Relaxed structures from a DFT study of one He atom in silicon-rich hydrogenated amorphous silicon nitride (SiN:H) with 13% H (modelled as Si52N56H16)

They can include metastable forms, forms that only their symmetry keeps from distorting, and reference structures, such as a clean host or a free molecule. Many lattices were held, and may come from another functional. Learned potentials proposed many of the starting structures, and made any amorphous part.

A cell of the film with one added He (16 H, 1 He, 56 N and 52 Si atoms), relaxed in r2SCAN+rVV10:
125
Lattice="10.9977 -0.0205 -0.093 -0.0211 11.4647 -0.0557 -0.0921 -0.0551 11.6884" pbc="T T T"
N 9.825 7.193 -0.096
N 7.198 10.765 -0.037
Si 2.013 4.708 0.114
N 1.166 1.13 0.277
Si 5.149 3.738 0.317
N 2.97 8.428 0.263
Si 8.828 11.138 0.362
Si 5.828 11.383 0.819
N 8.829 1.362 0.915
Si 7.416 5.649 0.899
Si 7.762 2.76 0.985
Si 8.788 8.192 0.962
Si 4.548 8.562 0.955
H 4.415 2.711 1.098
N 8.641 4.289 1.063
Si 1.526 8.3 1.23
N 0.935 9.946 1.207
N 5.747 5.122 1.29
N 3.016 4.783 1.64
N 9.268 9.806 1.573
N 4.876 10.148 1.619
Si 1.071 1.547 1.951
N 7.984 6.964 1.986
N 0.744 3.297 2.094
Si 10.13 4.113 2.138
Si 4.429 5.753 2.2
N 4.306 7.498 2.333
Si 10.746 10.25 2.341
N 10.843 0.505 2.542
N 6.867 2.61 2.527
Si 9.391 1.33 2.564
Si 6.599 0.931 2.868
Si 2.176 3.917 2.93
N 10.257 5.672 2.861
N 1.583 7.737 2.853
Si 4.248 10.905 3.072
N 9.476 2.929 3.188
N 8.204 0.465 3.398
Si 8.663 6.237 3.419
Si 2.695 1.118 3.579
Si 3.152 8.08 3.573
Si 0.67 6.447 3.689
H -0.042 9.607 3.728
Si 7.894 3.281 3.783
N 7.531 4.951 3.906
N 4.581 5.409 3.876
N 3.043 2.787 4.036
N 1.77 5.173 3.972
N 3.526 9.663 4.024
N 5.496 0.32 4.084
H 6.687 8.267 4.497
Si 6.011 5.109 4.783
Si 3.156 5.654 4.828
N 8.955 7.15 4.884
N 2.27 0.321 5.122
Si 8.43 0.756 5.062
N 2.959 7.296 5.11
N 7.893 2.404 5.282
H 9.841 0.608 5.439
N 5.514 3.603 5.508
Si 3.8 3.197 5.612
Si 10.523 6.567 5.586
Si 7.408 7.572 5.593
Si 3.067 10.325 5.565
N 7.419 11.01 5.701
Si 5.824 0.07 5.798
H 9.488 9.595 5.752
H 10.2 5.165 5.987
H -0.061 10.639 6.031
N 6.438 6.224 6.058
H 0.666 2.149 6.157
N 3.232 4.726 6.202
Si 6.719 2.844 6.446
Si 1.803 1.275 6.509
N 4.532 10.608 6.452
Si 2.211 7.663 6.616
N 2.066 9.361 6.616
Si 8.411 10.032 6.631
N 6.062 1.38 6.932
N 3.24 2.161 6.907
N 0.565 7.161 6.984
N 7.602 8.557 6.984
Si 0.64 10.215 7.227
N 7.071 3.989 7.707
Si 3.907 5.315 7.662
Si 6.229 5.541 7.665
N 1.414 0.203 7.833
He 9.748 2.507 7.767
N 3.242 6.925 7.801
N 8.858 11.026 7.987
H 8.214 0.314 8.209
H 7.955 3.951 8.209
Si 4.57 10.496 8.23
N 10.669 9.292 8.312
Si 6.895 8.325 8.502
Si 5.606 1.124 8.578
Si 3.654 2.45 8.605
Si 0.004 7.617 8.582
H 9.772 6.802 8.724
N 5.227 8.907 8.67
N 3.482 4.133 8.87
N 6.803 6.651 8.938
Si 3.982 7.75 9.12
Si 2.476 11.408 9.119
Si 9.394 10.046 9.286
H 6.798 1.266 9.457
N 2.668 1.6 9.749
N 7.95 9.056 9.658
H 0.229 2.613 9.996
N 0.998 7.501 10.009
N 4.485 6.354 10.133
Si 2.303 8.666 10.341
N 1.757 10.337 10.267
Si 3.721 4.836 10.431
H 6.735 2.838 10.478
Si 6.128 6.588 10.634
H 9.202 7.011 10.726
Si 1.457 2.347 10.808
N 9.939 10.777 10.78
Si 7.204 9.053 11.241
N 6.5 2.885 11.463
Si 0.419 6.755 11.522
N 5.743 8.166 11.47
Si 0.643 10.894 11.462
H 4.889 0.567 11.582

A cell of the film with one added He (16 H, 1 He, 56 N and 52 Si atoms), relaxed in r2SCAN+rVV10:
125
Lattice="10.9977 -0.0205 -0.093 -0.0211 11.4647 -0.0557 -0.0921 -0.0551 11.6884" pbc="T T T"
N 9.823 7.188 -0.095
N 7.198 10.762 -0.035
Si 2.01 4.706 0.113
N 1.164 1.129 0.277
Si 5.149 3.736 0.319
N 2.969 8.424 0.265
Si 8.827 11.136 0.364
Si 5.827 11.381 0.82
N 8.828 1.36 0.918
Si 7.416 5.646 0.903
Si 7.761 2.758 0.989
Si 8.787 8.189 0.963
Si 4.547 8.559 0.957
H 4.416 2.708 1.099
N 8.639 4.287 1.07
Si 1.525 8.298 1.231
N 0.935 9.945 1.208
N 5.745 5.121 1.292
N 3.014 4.781 1.639
N 9.268 9.803 1.574
N 4.873 10.147 1.62
Si 1.069 1.546 1.951
N 7.984 6.962 1.988
N 0.742 3.296 2.094
Si 10.129 4.112 2.142
Si 4.428 5.752 2.202
N 4.305 7.497 2.335
Si 10.746 10.249 2.343
N 10.843 0.503 2.542
N 6.866 2.608 2.531
Si 9.39 1.328 2.566
Si 6.598 0.928 2.87
Si 2.175 3.916 2.93
N 10.256 5.67 2.864
N 1.581 7.736 2.855
Si 4.245 10.904 3.073
N 9.476 2.927 3.192
N 8.203 0.462 3.4
Si 8.662 6.236 3.422
Si 2.692 1.117 3.581
Si 3.151 8.079 3.575
Si 0.669 6.446 3.692
H -0.042 9.607 3.73
Si 7.894 3.278 3.786
N 7.532 4.948 3.909
N 4.58 5.407 3.878
N 3.04 2.786 4.037
N 1.769 5.172 3.973
N 3.522 9.663 4.026
N 5.495 0.317 4.085
H 6.687 8.264 4.5
Si 6.01 5.106 4.785
Si 3.156 5.652 4.83
N 8.954 7.149 4.887
N 2.267 0.321 5.124
Si 8.43 0.752 5.064
N 2.957 7.294 5.112
N 7.895 2.401 5.285
H 9.841 0.601 5.436
N 5.513 3.6 5.507
Si 3.799 3.195 5.612
Si 10.523 6.566 5.588
Si 7.407 7.57 5.596
Si 3.064 10.325 5.567
N 7.417 11.007 5.702
Si 5.823 0.065 5.799
H 9.489 9.595 5.756
H 10.2 5.164 5.989
H -0.061 10.642 6.035
N 6.437 6.221 6.06
H 0.657 2.147 6.174
N 3.232 4.724 6.204
Si 6.716 2.84 6.445
Si 1.8 1.274 6.514
N 4.531 10.605 6.453
Si 2.21 7.661 6.619
N 2.064 9.36 6.617
Si 8.411 10.031 6.633
N 6.059 1.377 6.932
N 3.239 2.16 6.907
N 0.564 7.159 6.987
N 7.603 8.556 6.986
Si 0.64 10.216 7.229
N 7.072 3.983 7.706
Si 3.908 5.313 7.663
Si 6.231 5.536 7.668
N 1.418 0.2 7.837
N 3.243 6.923 7.802
N 8.857 11.028 7.989
H 8.212 0.316 8.21
H 7.964 3.941 8.193
Si 4.571 10.493 8.231
N 10.669 9.296 8.314
Si 6.896 8.322 8.504
Si 5.606 1.121 8.578
Si 3.655 2.447 8.605
Si 0.001 7.621 8.584
H 9.763 6.818 8.721
N 5.228 8.903 8.672
N 3.482 4.131 8.871
N 6.805 6.647 8.94
Si 3.982 7.747 9.121
Si 2.479 11.404 9.122
Si 9.393 10.048 9.288
H 6.796 1.266 9.459
N 7.95 9.056 9.659
N 2.672 1.597 9.752
He 9.387 4.514 9.764
H 0.233 2.597 9.979
N 0.995 7.5 10.009
N 4.485 6.351 10.134
Si 2.303 8.663 10.342
N 1.758 10.334 10.27
Si 3.721 4.833 10.432
H 6.738 2.841 10.48
Si 6.129 6.585 10.636
H 9.204 7.017 10.723
Si 1.456 2.343 10.803
N 9.938 10.776 10.782
Si 7.204 9.05 11.242
N 6.502 2.885 11.464
Si 0.418 6.754 11.524
N 5.743 8.163 11.472
Si 0.642 10.892 11.463
H 4.889 0.567 11.584

A cell of the film with one added He (16 H, 1 He, 56 N and 52 Si atoms), relaxed in r2SCAN+rVV10:
125
Lattice="10.9977 -0.0205 -0.093 -0.0211 11.4647 -0.0557 -0.0921 -0.0551 11.6884" pbc="T T T"
N 9.83 7.181 -0.071
N 7.212 10.74 -0.023
Si 1.999 4.701 0.125
N 1.072 1.149 0.263
Si 5.146 3.728 0.329
N 2.973 8.451 0.278
Si 8.828 11.123 0.385
He 3.205 0.018 0.551
N 8.82 1.345 0.945
Si 7.41 5.636 0.916
Si 5.87 11.363 0.859
Si 7.758 2.748 1.009
Si 8.79 8.179 0.984
Si 4.554 8.555 0.973
H 4.412 2.697 1.105
N 8.637 4.278 1.085
Si 1.526 8.31 1.241
N 0.929 9.956 1.214
N 5.74 5.111 1.306
N 3.009 4.77 1.649
N 9.27 9.794 1.598
N 4.913 10.129 1.655
Si 1.052 1.547 1.946
N 7.977 6.952 2.003
N 0.734 3.295 2.107
Si 10.123 4.107 2.16
Si 4.421 5.742 2.213
N 4.297 7.486 2.345
Si 10.749 10.249 2.361
N 10.844 0.503 2.569
Si 9.389 1.323 2.593
N 6.866 2.597 2.553
Si 6.611 0.917 2.901
Si 2.168 3.91 2.941
N 10.25 5.667 2.88
N 1.577 7.739 2.864
Si 4.262 10.892 3.097
N 9.473 2.924 3.215
N 8.212 0.456 3.437
Si 8.655 6.228 3.438
Si 2.693 1.105 3.578
Si 3.148 8.072 3.587
Si 0.665 6.446 3.701
H -0.03 9.607 3.746
Si 7.891 3.273 3.808
N 7.524 4.942 3.925
N 4.573 5.398 3.889
N 3.031 2.776 4.045
N 1.764 5.17 3.98
N 3.528 9.652 4.043
N 5.495 0.317 4.111
H 6.68 8.253 4.511
Si 6.001 5.098 4.798
Si 3.149 5.645 4.84
N 8.947 7.14 4.904
N 2.26 0.311 5.125
Si 8.428 0.753 5.1
N 2.952 7.287 5.122
N 7.889 2.4 5.311
H 9.835 0.603 5.486
N 5.503 3.592 5.524
Si 3.787 3.186 5.623
Si 10.519 6.559 5.599
Si 7.398 7.561 5.61
Si 3.057 10.318 5.578
N 7.407 11.008 5.729
Si 5.814 0.066 5.824
H 9.469 9.585 5.765
H 10.924 10.593 5.94
H 10.201 5.153 5.993
N 6.426 6.213 6.074
H 0.646 2.141 6.165
N 3.221 4.717 6.214
Si 1.785 1.266 6.511
Si 6.706 2.837 6.468
N 4.519 10.604 6.471
Si 2.204 7.653 6.63
N 2.057 9.351 6.628
Si 8.397 10.021 6.649
N 3.221 2.152 6.917
N 6.046 1.376 6.957
N 0.559 7.149 6.999
N 7.586 8.547 6.999
Si 0.625 10.2 7.234
N 7.062 3.98 7.728
Si 3.896 5.304 7.675
Si 6.218 5.53 7.681
N 1.394 0.193 7.833
N 3.235 6.916 7.815
N 8.845 11.014 8.005
H 8.2 0.302 8.229
H 7.958 3.947 8.211
Si 4.553 10.489 8.248
N 10.653 9.278 8.32
Si 6.879 8.313 8.517
Si 5.585 1.117 8.601
Si 3.63 2.44 8.618
Si -0.002 7.605 8.598
H 9.77 6.786 8.744
N 5.214 8.9 8.688
N 3.467 4.125 8.883
N 6.787 6.64 8.953
Si 3.97 7.742 9.136
Si 2.449 11.402 9.124
Si 9.378 10.028 9.297
H 6.771 1.258 9.487
N 7.942 9.034 9.671
N 2.636 1.594 9.761
H 0.206 2.643 9.951
N 0.994 7.497 10.023
N 4.471 6.347 10.152
N 1.722 10.332 10.267
Si 3.711 4.825 10.444
Si 2.293 8.67 10.353
H 6.742 2.833 10.498
Si 6.118 6.575 10.649
Si 1.408 2.353 10.797
H 9.205 6.995 10.753
N 9.917 10.756 10.79
Si 7.21 9.031 11.257
N 6.505 2.888 11.481
Si 0.424 6.752 11.539
N 5.744 8.152 11.486
Si 0.606 10.893 11.461
H 4.983 0.59 11.62

A cell of the film with one added He (16 H, 1 He, 56 N and 52 Si atoms), relaxed in r2SCAN+rVV10:
125
Lattice="10.9977 -0.0205 -0.093 -0.0211 11.4647 -0.0557 -0.0921 -0.0551 11.6884" pbc="T T T"
N 7.194 10.784 -0.078
Si 2.024 4.725 0.092
N 1.183 1.15 0.241
Si 5.154 3.758 0.304
N 2.977 8.436 0.252
Si 8.826 11.165 0.312
Si 5.83 11.397 0.795
N 8.827 1.383 0.875
Si 7.43 5.668 0.883
Si 8.791 8.21 0.931
Si 4.554 8.574 0.941
Si 7.766 2.781 0.954
N 8.651 4.306 1.035
H 4.431 2.726 1.087
Si 1.529 8.313 1.216
N 0.942 9.962 1.159
N 5.76 5.143 1.273
N 9.263 9.837 1.513
N 3.035 4.796 1.615
N 4.883 10.162 1.604
Si 1.086 1.566 1.916
N 8.005 6.982 1.971
N 0.762 3.313 2.064
Si 10.145 4.125 2.105
Si 4.442 5.771 2.184
N 4.31 7.514 2.322
Si 10.741 10.285 2.266
N 10.849 0.532 2.487
Si 9.395 1.348 2.522
N 6.876 2.625 2.5
Si 6.607 0.945 2.84
N 10.274 5.677 2.835
N 1.578 7.756 2.848
Si 2.199 3.924 2.903
Si 4.255 10.916 3.06
N 9.488 2.942 3.153
N 8.215 0.479 3.362
Si 8.686 6.246 3.402
H 10.933 9.637 3.536
Si 2.7 1.125 3.565
Si 3.153 8.095 3.562
Si 0.683 6.436 3.679
Si 7.908 3.294 3.753
N 7.546 4.963 3.881
N 1.796 5.176 3.947
N 4.598 5.426 3.86
N 3.061 2.793 4.016
N 3.534 9.675 4.018
N 5.508 0.335 4.061
H 6.74 8.266 4.471
Si 6.03 5.123 4.763
Si 3.173 5.666 4.812
N 8.993 7.133 4.882
Si 8.447 0.765 5.025
N 2.279 0.332 5.115
N 2.959 7.307 5.097
He 0.235 8.819 5.093
N 7.915 2.414 5.251
H 9.86 0.613 5.393
N 5.535 3.616 5.486
Si 3.822 3.208 5.591
Si 10.55 6.514 5.591
Si 7.445 7.574 5.578
Si 3.082 10.338 5.564
H 9.504 9.63 5.729
N 7.434 11.021 5.668
Si 5.842 0.085 5.774
H 10.211 5.123 6.011
N 6.46 6.235 6.04
H -0.044 10.692 6.068
H 0.679 2.165 6.17
N 3.254 4.737 6.185
Si 6.744 2.856 6.419
N 4.554 10.625 6.436
Si 1.823 1.292 6.505
Si 2.231 7.669 6.617
N 2.095 9.374 6.637
Si 8.426 10.05 6.606
N 6.087 1.393 6.907
N 3.266 2.175 6.888
N 0.591 7.14 6.981
N 7.628 8.569 6.963
Si 0.671 10.242 7.245
Si 3.934 5.324 7.644
Si 6.256 5.548 7.647
N 7.104 3.998 7.68
N 1.452 0.226 7.836
N 3.273 6.934 7.788
N 8.871 11.04 7.963
H 8.233 0.333 8.188
H 7.997 3.959 8.168
Si 4.602 10.511 8.213
N 10.685 9.3 8.297
Si 6.916 8.334 8.479
Si 5.641 1.138 8.554
Si 3.689 2.463 8.586
Si 0.022 7.623 8.567
H 9.785 6.817 8.711
N 5.251 8.918 8.651
N 3.507 4.145 8.852
N 6.824 6.661 8.92
Si 4.005 7.763 9.107
Si 2.542 -0.04 9.167
Si 9.406 10.059 9.26
H 6.833 1.291 9.431
N 7.965 9.068 9.637
N 2.713 1.617 9.741
H 0.267 2.625 9.938
N 1.014 7.514 9.995
N 4.505 6.365 10.115
N 1.782 10.349 10.242
Si 2.32 8.676 10.326
Si 3.734 4.852 10.412
H 6.737 2.877 10.451
Si 6.146 6.602 10.618
H 9.216 7.035 10.695
N 9.951 10.808 10.741
Si 1.483 2.366 10.775
Si 7.206 9.068 11.215
N 6.501 2.909 11.436
Si 0.656 10.914 11.421
Si 0.427 6.769 11.506
N 5.747 8.181 11.452
H 4.882 0.582 11.567
N 9.74 7.156 11.566

A cell of the film with one added He (16 H, 1 He, 56 N and 52 Si atoms), relaxed in r2SCAN+rVV10:
125
Lattice="11.427 0.189 -0.0512 0.1882 11.3242 -0.0172 -0.0513 -0.0174 10.9623" pbc="T T T"
Si 4.637 7.6 0.076
N 8.723 6.058 0.18
Si 8.213 1.483 0.271
Si 3.294 2.587 0.268
N 8.809 8.897 0.315
Si 0.958 10.748 0.285
H 0.28 3.4 0.439
N 0.658 5.677 0.395
Si 5.481 0.42 0.786
Si 8.687 4.451 0.795
Si 2.347 5.756 0.801
N 6.591 1.738 1.046
N 11.347 9.656 0.973
N 3.778 1.021 1.139
N 3.164 4.14 1.192
Si 8.724 7.41 1.244
Si 8.377 10.234 1.362
N 6.612 10.301 1.413
Si 6.322 5.933 1.487
H 3.592 9.923 1.492
N 8.879 0.493 1.552
N 7.154 4.441 1.598
Si 2.767 11.115 1.648
N 4.702 8.244 1.705
Si 11.149 5.736 1.854
N 9.941 4.486 1.96
N 7.208 7.36 1.993
N 10.273 7.262 2.09
Si 6.243 8.805 2.239
Si 6.739 2.93 2.325
N 2.384 6.714 2.319
N 4.959 5.768 2.51
Si 10.7 8.902 2.467
Si 4.068 4.337 2.692
Si 3.986 7.149 2.811
N 9.079 9.527 2.8
N 8.28 2.604 3.237
N 5.265 3.169 3.25
Si 8.985 0.982 3.297
N 2.134 11.071 3.305
Si 1.464 5.719 3.427
Si 9.287 4.056 3.509
H 4.009 1.202 3.622
N 10.689 0.969 3.775
N 2.835 4.713 3.899
N 0.191 9.035 3.931
N 6.54 9.154 3.92
H 8.441 5.115 4.083
Si 0.614 10.731 4.091
Si 2.741 0.913 4.282
Si 8.197 9.641 4.263
N 1.669 2.25 4.401
N 4.195 7.669 4.421
N 10.668 3.891 4.511
N 8.294 11.372 4.578
Si 11.397 2.323 4.658
N 0.539 6.269 4.838
He 6.868 6.367 4.878
Si 5.452 2.914 4.996
H 4.138 6.838 5.022
Si 2.507 3.616 5.12
Si 5.316 8.847 5.06
H 6.01 1.562 5.17
Si 0.551 7.94 5.316
H 0.904 10.857 5.531
H 6.391 3.916 5.556
Si 11.359 5.035 5.748
N 3.937 3.006 5.833
N 3.087 0.443 5.898
Si 3.913 10.245 6.187
Si 8.035 0.316 6.332
N 1.433 4.168 6.308
Si 9.119 8.737 6.28
N 11.219 2.122 6.367
H 4.984 5.982 6.379
N 10.799 8.354 6.51
N 5.935 8.342 6.628
Si 2.395 8.656 6.652
H 8.376 7.561 6.777
Si 3.216 1.82 6.904
N 8.855 10.207 7.142
Si 9.724 1.824 7.179
N 6.554 0.127 7.335
Si 1.122 2.721 7.277
Si 4.984 7.047 7.423
N 3.304 7.484 7.7
Si 6.145 9.762 7.658
N 1.424 9.632 7.835
N 4.511 10.229 7.815
H 11.206 0.275 7.921
N 9.147 3.278 7.923
Si 11.514 8.761 8.034
Si 10.516 4.392 8.063
N 10.345 0.677 8.309
N 3.91 1.583 8.412
Si 9.431 10.772 8.699
N 0.471 3.241 8.803
H 3.639 4.777 8.807
N 4.593 4.422 8.882
N 0.85 7.222 8.917
H 6.784 9.271 8.896
Si 6.602 0.731 8.967
N 6.452 2.441 9.017
N 7.34 5.052 8.966
N 10.125 5.725 9.038
H 8.136 7.547 9.022
Si 7.862 3.423 9.088
Si 4.077 11.289 9.072
Si 5.737 5.674 9.222
N 10.402 9.458 9.164
Si 2.494 7.649 9.251
Si 4.743 2.786 9.369
Si 8.523 6.201 9.447
Si 2.186 9.926 9.475
N 8.113 0.36 9.785
H 10.899 1.009 9.839
N 5.341 0.117 10.03
Si 11.235 6.673 10.017
H 4.806 8.677 10.081
Si 0.849 2.492 10.429
N 3.094 6.773 10.619
N 0.103 0.942 10.716
N 8.628 3.071 10.68
Si 10.383 8.744 10.707
N 5.751 6.335 10.83

A cell of the film with one added He (16 H, 1 He, 56 N and 52 Si atoms), relaxed in r2SCAN+rVV10:
125
Lattice="11.427 0.189 -0.0512 0.1882 11.3242 -0.0172 -0.0513 -0.0174 10.9623" pbc="T T T"
Si 4.637 7.6 0.08
N 8.728 6.057 0.186
Si 8.214 1.48 0.273
Si 3.296 2.586 0.268
N 8.811 8.895 0.318
Si 0.963 10.746 0.286
H 0.284 3.4 0.441
N 0.659 5.678 0.396
Si 5.482 0.416 0.786
Si 8.688 4.448 0.796
Si 2.348 5.756 0.802
N 6.592 1.734 1.044
N 11.35 9.655 0.974
N 3.78 1.018 1.138
N 3.165 4.139 1.191
Si 8.727 7.409 1.248
Si 8.378 10.233 1.365
N 6.612 10.299 1.416
Si 6.323 5.931 1.49
H 3.599 9.923 1.503
N 8.879 0.491 1.554
N 7.152 4.437 1.593
N 4.703 8.241 1.71
Si 2.769 11.113 1.651
Si 11.149 5.735 1.856
N 9.943 4.483 1.96
N 7.21 7.357 1.995
N 10.276 7.261 2.094
Si 6.246 8.802 2.242
Si 6.737 2.928 2.32
N 2.387 6.712 2.321
N 4.961 5.764 2.515
Si 10.702 8.902 2.469
Si 4.068 4.335 2.692
Si 3.988 7.146 2.815
N 9.08 9.526 2.803
N 8.276 2.605 3.237
N 5.262 3.163 3.244
Si 8.982 0.985 3.298
N 2.128 11.073 3.305
Si 1.465 5.718 3.428
Si 9.277 4.061 3.507
H 3.998 1.207 3.619
N 10.685 0.973 3.778
N 2.834 4.71 3.899
N 0.19 9.036 3.934
N 6.547 9.148 3.923
H 8.416 5.128 4.052
Si 0.61 10.734 4.093
Si 2.733 0.915 4.283
Si 8.201 9.642 4.267
N 1.661 2.252 4.403
N 4.199 7.662 4.426
N 10.654 3.897 4.518
N 8.294 11.375 4.578
Si 11.389 2.328 4.66
N 0.54 6.269 4.839
Si 5.442 2.877 4.984
H 4.158 6.826 5.021
H 5.961 1.507 5.138
Si 2.505 3.616 5.12
Si 5.322 8.841 5.062
Si 0.553 7.939 5.317
H 0.901 10.861 5.532
H 6.408 3.843 5.553
N 3.934 3.001 5.831
Si 11.358 5.039 5.751
N 3.084 0.44 5.897
Si 3.915 10.242 6.182
Si 8.04 0.324 6.332
N 1.432 4.169 6.309
He 7.846 5.51 6.266
Si 9.127 8.753 6.288
N 11.217 2.126 6.369
H 5.001 5.977 6.373
N 10.803 8.349 6.513
N 5.94 8.335 6.627
Si 2.399 8.652 6.651
H 8.372 7.614 6.827
Si 3.214 1.816 6.904
N 8.879 10.229 7.139
Si 9.725 1.832 7.185
N 6.559 0.123 7.334
Si 1.121 2.723 7.279
Si 4.989 7.04 7.422
N 3.308 7.477 7.698
Si 6.147 9.758 7.656
N 1.428 9.628 7.834
N 4.514 10.225 7.812
H 11.211 0.291 7.929
N 9.147 3.285 7.928
Si 11.517 8.76 8.035
Si 10.517 4.396 8.067
N 10.35 0.691 8.321
N 3.912 1.579 8.41
Si 9.441 10.781 8.701
N 0.473 3.243 8.806
H 3.639 4.772 8.805
N 4.594 4.419 8.883
N 0.852 7.221 8.919
H 6.791 9.268 8.891
Si 6.606 0.726 8.968
N 6.454 2.436 9.017
N 7.338 5.047 8.985
N 10.124 5.73 9.039
H 8.127 7.543 9.03
Si 7.863 3.42 9.094
Si 4.08 11.285 9.069
Si 5.736 5.67 9.228
N 10.405 9.461 9.165
Si 2.498 7.647 9.25
Si 4.745 2.781 9.369
Si 8.521 6.2 9.454
Si 2.189 9.924 9.474
N 8.117 0.358 9.787
H 10.901 1.013 9.848
N 5.344 0.111 10.029
Si 11.235 6.675 10.019
H 4.808 8.679 10.086
Si 0.853 2.492 10.431
N 3.095 6.773 10.62
N 0.11 0.942 10.723
N 8.632 3.066 10.683
Si 10.384 8.746 10.708
N 5.75 6.335 10.834

A cell of the film with one added He (16 H, 1 He, 56 N and 52 Si atoms), relaxed in r2SCAN+rVV10:
125
Lattice="11.427 0.189 -0.0512 0.1882 11.3242 -0.0172 -0.0513 -0.0174 10.9623" pbc="T T T"
Si 4.635 7.598 0.08
N 8.725 6.057 0.181
Si 8.209 1.482 0.274
Si 3.286 2.591 0.262
H 0.231 3.442 0.343
N 8.808 8.897 0.317
Si 0.96 10.75 0.281
N 0.657 5.684 0.401
Si 5.477 0.421 0.788
Si 8.686 4.45 0.798
Si 2.345 5.758 0.805
N 6.588 1.737 1.049
N 11.347 9.658 0.971
N 3.772 1.025 1.137
N 3.16 4.14 1.191
Si 8.723 7.41 1.244
Si 8.375 10.235 1.365
N 6.609 10.301 1.418
Si 6.321 5.931 1.491
H 3.6 9.926 1.501
N 8.876 0.495 1.556
N 7.152 4.439 1.6
Si 2.767 11.115 1.65
N 4.701 8.24 1.71
Si 11.146 5.739 1.858
N 9.936 4.489 1.967
N 7.208 7.358 1.992
He 0.777 2.272 2.057
N 10.272 7.265 2.092
Si 6.244 8.802 2.242
Si 6.736 2.929 2.327
N 2.385 6.711 2.325
N 4.958 5.763 2.515
Si 10.701 8.905 2.467
Si 4.065 4.332 2.692
Si 3.987 7.145 2.817
N 9.08 9.53 2.802
N 8.276 2.604 3.243
Si 8.98 0.981 3.303
N 5.262 3.165 3.251
N 2.127 11.079 3.304
Si 1.462 5.715 3.429
Si 9.278 4.059 3.516
H 4.003 1.206 3.623
N 10.682 0.964 3.788
N 2.828 4.702 3.897
N 0.191 9.035 3.932
N 6.545 9.144 3.923
H 8.424 5.121 4.096
Si 0.612 10.732 4.095
Si 2.741 0.909 4.291
Si 8.199 9.639 4.265
N 1.667 2.238 4.445
N 4.199 7.659 4.429
N 10.665 3.889 4.512
N 8.287 11.37 4.581
Si 11.389 2.318 4.673
N 0.536 6.268 4.838
Si 5.456 2.944 5.002
H 4.157 6.823 5.024
Si 2.507 3.614 5.128
Si 5.324 8.836 5.065
H 6.047 1.609 5.198
Si 0.552 7.939 5.316
H 6.37 3.982 5.539
H 0.91 10.855 5.534
Si 11.357 5.037 5.747
N 3.94 3.009 5.839
N 3.101 0.435 5.901
Si 3.921 10.235 6.19
Si 8.03 0.314 6.335
N 1.431 4.173 6.31
Si 9.121 8.734 6.28
N 11.21 2.118 6.374
H 5.001 5.978 6.376
N 10.801 8.355 6.511
N 5.943 8.333 6.632
Si 2.398 8.65 6.652
H 8.38 7.553 6.77
Si 3.22 1.816 6.902
N 8.85 10.202 7.145
Si 9.717 1.823 7.185
N 6.552 0.124 7.339
Si 1.122 2.717 7.265
Si 4.988 7.041 7.424
N 3.307 7.476 7.7
Si 6.151 9.756 7.663
N 1.426 9.628 7.834
N 4.516 10.218 7.82
H 11.201 0.277 7.926
N 9.143 3.278 7.925
Si 11.515 8.759 8.035
Si 10.514 4.393 8.055
N 10.338 0.675 8.313
N 3.91 1.579 8.412
Si 9.427 10.768 8.701
N 0.471 3.241 8.782
H 3.639 4.775 8.8
N 4.593 4.42 8.881
N 0.85 7.221 8.919
H 6.789 9.267 8.901
Si 6.6 0.729 8.971
N 6.451 2.439 9.019
N 7.339 5.05 8.971
N 10.126 5.722 9.038
H 8.137 7.544 9.022
Si 7.86 3.422 9.092
Si 4.078 11.284 9.071
Si 5.736 5.672 9.226
N 10.401 9.456 9.164
Si 2.496 7.646 9.251
Si 4.74 2.784 9.368
Si 8.524 6.199 9.448
Si 2.187 9.923 9.474
N 8.11 0.356 9.79
H 10.895 1.011 9.844
N 5.339 0.115 10.033
Si 11.234 6.672 10.018
H 4.807 8.676 10.087
Si 0.84 2.503 10.397
N 3.093 6.773 10.622
N 0.11 0.947 10.711
N 8.625 3.069 10.684
Si 10.382 8.744 10.708
N 5.748 6.331 10.834
